{"compound": "PbCd3Se3Te", "space_group": "Pmm2", "system": "+3% biaxial strain in the (010) plane", "method": "r2SCAN meta-GGA", "energy relative to the unstrained cell [meV/atom]": 9.194, "mean in-plane stress, positive in tension [GPa]": 1.536}
{"compound": "stishovite (SiO₂)", "system": "-3% [100] uniaxial strain", "method": "SCAN", "energy relative to the unstrained cell [meV/atom]": 8.157, "uniaxial stress, positive in tension [GPa]": -10.98}
{"compound": "Ag", "space_group": "Fm3̄m", "system": "+1.5% biaxial strain parallel to (110), zero out-of-plane strain", "method": "EAM (force field)", "energy relative to the unstrained cell [meV/atom]": 5.459, "mean in-plane stress, positive in tension [GPa]": 3.274}
{"compound": "Au", "space_group": "Fm-3m", "system": "+3% biaxial strain in the (111) plane", "method": "HSE06 hybrid DFT", "remark": "doubtful", "energy relative to the unstrained cell [meV/atom]": 12.41}
{"compound": "Sr2AsBr", "space_group": "R-3m", "system": "+1.2% biaxial strain in the (0001) plane", "method": "WC", "energy relative to the unstrained cell [meV/atom]": 1.800, "mean in-plane stress, positive in tension [GPa]": 0.734}
{"compound": "ordered Ba₀.₅Ca₀.₅BiO₂I", "space_group": "Amm2", "system": "+3% biaxial strain parallel to (001), zero out-of-plane strain", "method": "SevenNet-0 (machine-learned potential)", "energy relative to the unstrained cell [meV/atom]": 14.31, "mean in-plane stress, positive in tension [GPa]": 2.958}
{"compound": "Ba₂HfSe₄", "space_group": "I4/mmm", "system": "+1.5% biaxial strain parallel to (001), zero out-of-plane strain", "method": "r2SCAN meta-GGA", "energy relative to the unstrained cell [meV/atom]": 5.421, "mean in-plane stress, positive in tension [GPa]": 1.777}
{"compound": "Hf₄RhZn", "space_group": "P4/mmm", "system": "+3% biaxial strain parallel to (001), zero out-of-plane strain", "method": "MACE-MPA-0 (machine-learned potential)", "energy relative to the unstrained cell [meV/atom]": 32.00, "mean in-plane stress, positive in tension [GPa]": 8.289}
{"compound": "Pd2In3", "space_group": "P-3m1", "system": "+2.4% uniaxial strain along [0001]", "method": "TM", "remark": "doubtful", "energy relative to the unstrained cell [meV/atom]": 4.776}
{"compound": "orthorhombic LaScO3", "space_group": "Pnma", "system": "-0.8% biaxial strain in the (001) plane", "method": "SCAN+rVV10", "energy relative to the unstrained cell [meV/atom]": 1.624, "mean in-plane stress, positive in tension [GPa]": -2.301}
{"compound": "InGaSSe", "space_group": "R3m", "system": "-3% biaxial strain in the (0001) plane, other dimensions held", "method": "r²SCAN+D3(BJ)", "energy relative to the unstrained cell [meV/atom]": 18.15, "mean in-plane stress, positive in tension [GPa]": -4.028}
{"compound": "δ′-Ti₂N", "space_group": "I4₁/amd", "system": "-1% (100) biaxial strain", "method": "GFN1-xTB (tight binding)", "energy relative to the unstrained cell [meV/atom]": 0.986, "mean in-plane stress, positive in tension [GPa]": -1.636}
{"compound": "Rb₂YScSe₄", "space_group": "P2/m", "system": "-1.2% [001] uniaxial strain", "method": "r2SCAN meta-GGA", "energy relative to the unstrained cell [meV/atom]": 0.864, "uniaxial stress, positive in tension [GPa]": -0.794}
{"compound": "orthorhombic BaSi₂", "system": "-1.6% (010) biaxial strain", "method": "r2SCAN meta-GGA", "energy relative to the unstrained cell [meV/atom]": 3.158, "mean in-plane stress, positive in tension [GPa]": -1.111}
{"compound": "ordered Ge₀.₂₅Si₀.₇₅", "space_group": "P6̄m2", "system": "-3% biaxial strain parallel to (0001), zero out-of-plane strain", "method": "GFN1-xTB (tight binding)", "energy relative to the unstrained cell [meV/atom]": 27.80, "mean in-plane stress, positive in tension [GPa]": -7.073}
{"compound": "Cs4TlI4Cl", "space_group": "I4", "system": "+1.6% uniaxial strain along [100], other dimensions held", "method": "r2SCAN meta-GGA", "energy relative to the unstrained cell [meV/atom]": 0.931, "uniaxial stress, positive in tension [GPa]": 0.338}